First-principles data

We ran LDA on r²SCAN+rVV10 geometries on a substrate-free ZrO2 film with a thickness of 12 cation layers, cut parallel to the (101) plane of the polar Pca21 crystal (polar c axis, OH⁻ groups added to the positive face and H⁺ ions to the negative face, 1 of each per 37 Å² surface cell) (remark: not checked against measurements) and found that its surface formation energy (mean of both faces, relative to the crystal and free H2O at 0 K) is 1.31 J/m2, its total energy referenced to the bulk monoclinic (P21/c) crystal and isolated H2O molecules at T = 0 K is 292.0 meV per cation and its parent-crystal ΔE vs. bulk monoclinic (P21/c) is 40.1 meV per cation. We ran r²SCAN+rVV10//rev-vdW-DF2 on a (011) slab of nickel monosilicide (NiSi) (Pnma) (outer planes as cut: Si2/Si2/Ni2/Ni2 at depths of 0.0/1.0/1.7/2.1 Å, axes: 5.2 × 3.4 × 5.6 Å) (remark: not checked against measurements; the surface reconstructs far from this termination) and found that its surface formation energy (at mid-range chemical potentials) is 2.10 J/m2. When a substrate-free HfO2 film with a thickness of 6 cation layers, cut parallel to the (100) plane of the polar Pca21 crystal (biaxially strained by -3%, bare surfaces, polar axis [001]) is calculated with PBEsol on r²SCAN+rVV10 geometries (remark: not checked against measurements), the surface formation energy (mean of both faces, relative to the equally strained crystal) is 1.68 J/m2, the energy relative to the unstrained bulk monoclinic (P21/c) phase is 554.5 meV per cation, the energy of the corresponding bulk at the same strain with respect to unstrained monoclinic (P21/c) bulk is 138.9 meV per cation and the size of the vacuum-level shift from one face to the other is 0.00 eV. When a slab model of the tetragonal Hf0.5Zr0.5O2 (001) surface (P42/nmc, free-standing, 6 cation layers) (layered order with alternate Hf and Zr planes, 3.6 × 3.6 × 5.2 Å reference cell for indices, -3% biaxial lattice strain, no surface passivation) is calculated with HSE06 on r²SCAN+rVV10 geometries (remark: not checked against measurements), the surface formation energy (mean of both faces, relative to the equally strained crystal) is 1.21 J/m2, the energy relative to the unstrained bulk monoclinic (P21/c) phase is 539.1 meV per cation, the energy of the corresponding bulk at the same strain with respect to unstrained monoclinic (P21/c) bulk is 236.6 meV per cation and the size of the vacuum-level shift from one face to the other is 0.00 eV. We ran LDA on rescaled PBEsol geometries on the (650) surface of Ag (Fm-3m) (unreconstructed, vicinal to (110)) (remark: not checked against measurements) and found that its surface formation energy is 1.39 J/m2. In the lab, Ag (Fm-3m) shows a mean surface energy of 1.12 J/m² (at the melting point). We ran PBEsol on r²SCAN+rVV10 geometries on a free-standing rutile (P42/mnm) GeO2(110) slab with 4 cation layers (clean surface) (remark: not checked against measurements) and found that its surface formation energy (mean of both faces) is 1.00 J/m2, its energy relative to bulk rutile (P42/mnm) is 279.1 meV per cation and its size of the vacuum-level shift from one face to the other is 0.00 eV. We ran one-shot HSE06 on r²SCAN+rVV10 orbitals and geometries on a free-standing (110) film of 10 cation layers cut from rock salt (Fm-3m) MgO (2×2 cell, with 1 × (O replaced by 2 F) on each face per 50 Å² cell) (remark: not checked against measurements) and found that its surface formation energy (mean of both faces, relative to the crystal and free HF and H2O at 0 K) is 1.25 J/m2, its energy relative to the bulk rock salt (Fm-3m) phase and free HF and H2O at 0 K is 193.3 meV per cation, its reaction energy ΔEr of the pristine film with HF, releasing H2O, per O replaced by 2 F (negative if favourable) is -3.593 eV and its ΔIP vs. bare film (bulk VBM reference, mean of both surfaces) is 0.96 eV. We ran one-shot HSE06 on r²SCAN+rVV10 orbitals and geometries on a free-standing (11-20) film of 6 cation layers cut from α (corundum, R-3c) Ga2O3 (indexed on a 5.0 × 5.0 × 13.4 Å cell, with 4 H2O taken up on each face per 39 Å² cell) (remark: the same calculation in r2SCAN+rVV10 missed its lab check) and found that its surface formation energy (mean of both faces, relative to the crystal and free H2O at 0 K) is -0.34 J/m2 and its reaction energy per H2O taken up by the bare film (negative if exothermic) is -1.063 eV. We ran RPBE//rev-vdW-DF2 on a (101) slab of tantalum trialuminide (Al3Ta) (I4/mmm) (outer planes as cut: Ta/Al/Al/Al at depths of 0.0/0.9/1.8/2.6 Å, axes: 3.8 × 3.8 × 8.6 Å) (remark: not checked against measurements) and found that its surface formation energy (at mid-range chemical potentials) is 3.22 J/m2. When a (100) slab of Rh2Si (Pnma) (outer planes as cut: Si/Si/Rh/Rh at depths of 0.0/0.3/0.7/1.4 Å, axes: 5.5 × 3.9 × 7.4 Å) is calculated with r²SCAN+rVV10//rev-vdW-DF2 (remark: not checked against measurements), the surface formation energy (at mid-range chemical potentials) is 2.48 J/m2. When a (001) slab in vacuum with 6 cation layers cleaved from bulk θ-Al2O3 (space group C2/m) (indexed on a 11.8 × 2.9 × 5.6 Å cell, 2×1 cell, with 1 × (3 O replaced by 2 N) on each face per 34 Å² cell) is calculated with LDA on r²SCAN+rVV10 geometries (remark: not checked against measurements), the surface formation energy (mean of both faces, relative to the crystal and free NH3 and H2O at 0 K) is 4.67 J/m2, the energy relative to the bulk α (corundum, R-3c) phase and free NH3 and H2O at 0 K is 957.5 meV per cation, the energy of the crystal that it was cut from relative to the bulk α (corundum, R-3c) phase is 127.8 meV per cation, the formation energy from the clean slab per 2 N substituted for 3 O (NH3 consumed, H2O released, negative if exothermic) is 4.324 eV and the size of the vacuum-level shift from one face to the other is 0.00 eV. We ran one-shot HSE06 on r²SCAN+rVV10 orbitals and geometries on a (0001)-cut slab of B4 (wurtzite, P63mc) ZnO with 3 cationic layers and vacuum on both sides ((2×2) surface cell, OH⁻ on the positive face and H⁺ on the negative face, 2 of each added per 36 Å²) (remark: not checked against measurements) and found that its surface formation energy (mean of both faces, relative to the crystal and free H2O at 0 K) is 0.45 J/m2 and its energy with respect to bulk wurtzite (P63mc) and gas-phase H2O at 0 K is 167.4 meV per cation.